r2SCAN predicts that the point defect Va_{As}^{0} (site 3 of 7) in Al2GaIn4As7 in P1 (simulation box of 28 atoms) has a calculated widest gap near the Fermi level of 0.454 eV and a calculated gap between filled and empty levels of 0.000 eV.